Simulation summary

Formula  System  Theory  Remark  (+2/+1) charge transition level above the a-La<sub>2</sub>O<sub>3</sub> VBM [eV]
an O vacancy near the interface of amorphous La2O3 on amorphous HfO2  3.5 Å into the amorphous La2O3 from interface 2, at a site bonded to 4 La  TASK  one site in one model; a nearby site is lower; a lower state of another sort isn't counted; not converged with the cell's size; a lower structure may be missing; the same calculation in HSE06 missed its lab check  3.22